{"compound": "KSi2BS6", "space_group": "C2, No. 5", "method": "r2SCAN", "theoretical band gap [eV]": 1.87}
{"compound": "Ra2CmNbO6", "space_group": "Fm-3m, No. 225", "method": "r2SCAN", "formation energy [eV/atom]": -3.21}
{"compound": "AgZnPS4", "space_group": "I-4, No. 82", "method": "PBE", "density [g/cm³]": 3.70, "energy above competing phases [meV/atom]": 7, "cohesive energy [eV/atom]": 3.13, "expt.": "AgZnPS4 (orthorhombic, Pna21): density = 3.829 g/cm³ (calculated from X-ray cell)"}
{"compound": "Ba3Sn2O5(OH)4", "space_group": "C2/m, No. 12", "method": "r²SCAN+rVV10", "theoretical band gap [eV]": 3.23}
{"compound": "KTlCl2", "space_group": "P4/mmm, No. 123", "method": "r²SCAN+rVV10", "formation energy [eV/atom]": -1.74}
{"compound": "Rb2PdAs2", "space_group": "Cmcm, No. 63", "method": "r2SCAN", "formation energy [eV/atom]": -0.62}
{"compound": "NaLuO2", "space_group": "R-3m, No. 166", "method": "PBEsol", "formation energy [eV/atom]": -2.85}
{"compound": "ThRu2Si2", "space_group": "P4/nmm", "method": "r2SCAN", "density [g/cm³]": 9.45, "energy above competing phases [meV/atom]": 139, "cohesive energy [eV/atom]": 6.43, "states at Fermi level [per eV per atom]": 0.66}